| Compound | Space group | Method | Result |
|---|---|---|---|
| Rb11O5Br | C2/m | r²SCAN+rVV10 | electron mass 12° off the ab-plane normal 0.36 m_0; electron effective mass along b 0.46 m_0; effective mass m_n* for electrons 12° away from the a axis 0.60 m_0 |
| SrTiSi2O7 | C2 | DFT (r2SCAN) | electron mass 24° off the ab-plane normal 17 m_0; electron effective mass at 7° from [10−1] 20 m_0; electron effective mass along b 34 m_0 |
| NiRhTaO6 | P42nm | r²SCAN+U | effective mass of electrons in the (001) plane 2.6 m_0 |
| K2Pt(NO2)3Cl3 | P21/m | DFT (r2SCAN) | electron effective mass along b 2.0 m_0; effective mass m_n* for electrons 21° away from the a axis 3.4 m_0; electron effective mass at 2° from [101] 3.9 m_0 |
| K7SrBi2B15O30 | R32 | DFT (r2SCAN) | effective mass of electrons in the (001) plane 0.89 m_0; electron effective mass along c 0.84 m_0 |
| RbLaMgSe3 | Cmcm | r²SCAN+rVV10 | electron effective mass along [100] 0.48 m_0; electron effective mass along b 1.1 m_0; electron effective mass along c 1.2 m_0 |
| Rb2OsCl6 | I4/mmm | r²SCAN+rVV10 | effective mass of electrons in the (001) plane 19 m_0; electron effective mass along c 12 m_0 |
| Rb3AmV2O8 | P-3m1 | DFT (r2SCAN) | effective mass of electrons in the (001) plane 16 m_0 |
| La2MoO6 | I-42m | DFT (r2SCAN) | effective mass of electrons in the (001) plane 3.7 m_0; electron effective mass along c 11 m_0 |
| CdHf(BO3)2 | R-3 | DFT (r2SCAN) | effective mass of electrons in the (001) plane 0.58 m_0; electron effective mass along c 0.65 m_0 |
| CdAlIO6 | P-31c | DFT (r2SCAN) | effective mass of electrons in the (001) plane 0.37 m_0; electron effective mass along c 0.45 m_0 |
| La3BS6 | Cmc21 | DFT (r2SCAN) | electron effective mass along [100] 0.69 m_0; electron effective mass along b 2.0 m_0; electron effective mass along c 2.2 m_0 |
| Ba6Sc2Ti4O17 | P63/mmc | DFT (r2SCAN) | effective mass of electrons in the (001) plane 2.1 m_0; electron effective mass along c 34 m_0 |
| AcWO4F | C2/m | DFT (r2SCAN) | electron effective mass along b 1.4 m_0; effective mass m_n* for electrons 14° away from the a axis 1.4 m_0; electron mass 14° off the ab-plane normal 1.9 m_0 |
| ordered Mg0.5Hg0.5Br | R-3m | r²SCAN+rVV10 | effective mass of electrons in the (001) plane 0.22 m_0; electron effective mass along c 2.9 m_0 |
| Cs3Tl3CaCl8 | R-3m | r²SCAN+rVV10 | effective mass of electrons in the (001) plane 0.67 m_0; electron effective mass along c 0.94 m_0 |
| Sr3MnTiO7 | I4mm | r²SCAN+U | effective mass of electrons in the (001) plane 0.28 m_0 |
| YCu5S4 | Immm | DFT (r2SCAN) | electron effective mass along [100] 0.092 m_0; electron effective mass along b 0.14 m_0; electron effective mass along c 0.24 m_0 |
| Rb2(HF)(BF4)F | Cm | DFT (r2SCAN) | effective electron mass at 2° to the a* axis 0.54 m_0; electron mass transverse to that direction 0.57 m_0 |
| Tl2Se2O5 | P1 | DFT (r2SCAN) | electron effective mass at 17° from [10−1] 0.64 m_0; electron effective mass at 16° from [101] 1.4 m_0; electron effective mass at 15° from the normal to the ac plane 4.5 m_0 |
| PbTi4(PO4)6 | R-3 | DFT (r2SCAN) | effective mass of electrons in the (001) plane 31 m_0; electron effective mass along c 10 m_0 |
| C3H6MnN4O4 | Pca21 | r²SCAN+rVV10 | electron effective mass along c 3.8 m_0; electron effective mass along [100] 6.7 m_0; electron effective mass along b 8.4 m_0 |
| La2O2(O2) | C2/m | DFT (r2SCAN) | effective mass m_n* for electrons 40° away from the a axis 0.98 m_0; electron effective mass along b 1.1 m_0; electron mass 40° off the ab-plane normal 8.9 m_0 |
| MgMn2(PO4)2 | C2 | r²SCAN+U | electron effective mass along b 0.48 m_0; electron effective mass in a direction tilted 18 degrees from the c axis 0.51 m_0; effective electron mass at 18° to the a* axis 0.57 m_0 |
| Sr3CdBr8 | C222 | r²SCAN+rVV10 | electron effective mass along c 0.55 m_0; electron effective mass along [100] 0.72 m_0; electron effective mass along b 0.91 m_0 |
| alpha-(UO2)2(C2O4)(OH)2·2H2O | - | r²SCAN+rVV10 | [10−1]-direction electron mass 15 m_0 |
| MnW2Se2S4 | Pc | r²SCAN+rVV10 | electron effective mass along b 1.8 m_0; electron effective mass along c 5.7 m_0; effective electron mass along a* 30 m_0 |
| Cu3(OH)2F4 | P21/c | DFT (r2SCAN) | electron mass 18° off the ab-plane normal 6.8 m_0; effective mass m_n* for electrons 18° away from the a axis 22 m_0; electron effective mass along b 29 m_0 |
| CsS2AtO8 | C2/m | DFT (r2SCAN) | electron effective mass along b 0.35 m_0; electron mass 9° off the ab-plane normal 4.2 m_0; effective mass m_n* for electrons 9° away from the a axis 15 m_0 |
| Li2ZnSiSe4 | Pc | DFT (r2SCAN) | effective electron mass along c* 0.58 m_0; electron effective mass along [100] 0.77 m_0; electron effective mass along b 2.2 m_0 |
| KCdGeAs2 | P-1 | r²SCAN+rVV10 | electron effective mass at 19° from [01−1] 0.25 m_0; electron effective mass at 14° from [111] 0.47 m_0; electron effective mass at 17° from [1−10] 1.5 m_0 |
| GdOS | Cmce | DFT (r2SCAN) | electron effective mass along c 0.44 m_0; electron effective mass along b 0.45 m_0; electron effective mass along [100] 13 m_0 |